First-principles data

1. FeGa2Se4 (space group P-42m): DFT (PBEsol) (remark: not the ground state) average volume per atom 23.3 Å³ per atom
2. LaYAuZn (space group P4mm): DFT (PBEsol) average volume per atom 23.7 Å³ per atom